Calculated properties

Within GW (G0W0@PBE), SiSe2 (Ibam) is found to have a theoretical VBM–CBM gap of 2.8 eV. Experiment gives SiSe2 (phase not stated) a band gap of 2.4 eV.
Within DFT-PBE, Hf3Ti2N5 (R-3m) (+1% uniaxial deformation along [11-20]) is found to have a theoretical VBM–CBM gap of 0.0 eV.